With HSE06, we obtain for the (100) surface plane of CoPSe (cobalt phosphoselenide) in P2_1/c (5.5 Å film) (remark: doubtful: it includes the strain energy of another functional's geometry) a surface energy σ of 0.73 J/m².

With r²SCAN, we obtain for the (100) surface plane of B2 Hf1 Ni2 in I4/mmm (8.5 Å film) a surface energy σ of 3.29 J/m².

With rev-vdW-DF2, we obtain for the (110) surface plane of Ba1 Ca3 Se4 in P4/mmm (6.1 Å film) (remark: doubtful: it includes the strain energy of another functional's geometry) a surface energy σ of 0.43 J/m².

Calculations on the (010) surface of Ti2V3Si4 in P21/c (9.6 Å film) with r²SCAN yield a surface energy σ of 2.65 J/m².

Calculations on the (10-11) surface plane of Ba2 Ca7 in P-31m (10.1 Å film) with LDA (remark: doubtful: it includes the strain energy of another functional's geometry) yield a surface energy σ of 0.52 J/m².

Calculations on the (010) surface of Au4Cu5Zn in C2/m (7.7 Å film) with PET-OMat-S (machine-learned potential) yield a surface energy σ of 1.15 J/m².

With PET-OMAD-S (machine-learned potential), we obtain for the (100) surface of TaRh2 in Cmmm (3.9 Å film) a surface energy σ of 2.63 J/m².

With WC, we obtain for the (110) surface plane of Mo1 Ni1 Ti4 in P4/mmm (8.7 Å film) (remark: doubtful: it includes the strain energy of another functional's geometry) a surface energy σ of 2.15 J/m².

Calculations on the (010) surface plane of Ag2 Cd1 Ge1 Se1 Te3 in Cm (8.8 Å film) with GGA-PBEsol yield a surface energy σ of 0.37 J/m².

Calculations on the (11-20) surface plane of Cu5 Ni1 Ru2 in P3m1 (6.4 Å film) with r²SCAN yield a surface energy σ of 2.11 J/m².

With GGA-PBEsol, we obtain for the (11-20) surface plane of Ca2 Cu1 Ni1 in R3m (8.1 Å film) a surface energy σ of 0.92 J/m².

With r²SCAN, we obtain for the (11-20) surface plane of Ag2 Au2 Mg3 in R-3m (9.2 Å film) a surface energy σ of 0.94 J/m².

Calculations on the (11-20) surface of BaSrPtZn in R3m (8.9 Å film) with HSE06 (remark: doubtful: it includes the strain energy of another functional's geometry) yield a surface energy σ of 0.51 J/m².

Calculations on the (11-20) surface plane of S1 Sc2 Se1 in P6_3/mmc (5.5 Å film) with LDA (remark: doubtful: it includes the strain energy of another functional's geometry) yield a surface energy σ of 1.29 J/m².

Calculations on the (11-20) surface plane of Cd1 Se2 Te2 Zn3 in P3m1 (8.4 Å film) with HISS (remark: doubtful: it includes the strain energy of another functional's geometry) yield a surface energy σ of 0.19 J/m².

Calculations on the (100) surface plane of Al1 Au2 La1 Zn1 in I-4m2 (6.3 Å film) with GGA-PBEsol yield a surface energy σ of 1.25 J/m².